Computed values

SrRhNiBiSb (space group Pma2), 2 + 2 superlattice / r2SCAN / mean distance from Bi to its 4 nearest neighbours 2.715 Å